First-principles data

[r²SCAN] amorphous Zn51In22Ga18W9 oxide (remark: a learned potential made the glass): ε_s = 13.937
[r²SCAN] a-In–Mg–O (33.7 at.% In, 7.9 at.% Mg and 58.4 at.% O) (remark: a learned potential made the glass): ε_s = 15.469